Simulation summary

crystal	symmetry	case	functional	result
cubic pyrochlore Ca$_2$Ta$_2$O$_7$	-	P = 5 GPa	GGA-PBEsol	calculated smallest direct gap 2.412 eV
ScPtCuIn	F-43m	-	DFT-LDA	E$_f$ -0.69 eV atom⁻¹
BiAsSe$_2$Te	P2$_1$/m	P = 3 GPa	vdW-DF2	average volume per atom 29.8 Å3/atom
lead cadmium zinc selenide PbCd$_3$Zn$_2$Se$_6$	Cm	-	WC	average volume per atom 26.9 Å3/atom
Cs$_2$PbCl$_2$At$_2$	I4/mmm	P = 1.5 GPa	HISS	calculated E$_{gap}$ 3.09 eV
WAl	Fd-3m	-	DFT-LDA	lowest zone-centre optic mode frequency (negative when imaginary) 152.1 1/cm
hafnium tantalum niobium carbide HfTaNbC$_3$	Imm2	uniaxial [100] strain of -0.5%	SevenNet-0 (machine-learned potential)	average volume per atom 11.7 Å3/atom
Ca4GeSe5	I4	-	PET-OMAD-S (machine-learned potential)	arithmetic mean of the Voigt and Reuss shear moduli 30.86 GPa; E$_{Hill}$ 76.13 GPa; elastic stiffness coefficient c$_{11}$ 107.0 GPa; elastic stiffness coefficient c$_{12}$ 24.55 GPa; elastic stiffness coefficient c$_{13}$ 14.20 GPa; elastic stiffness coefficient c$_{33}$ 108.6 GPa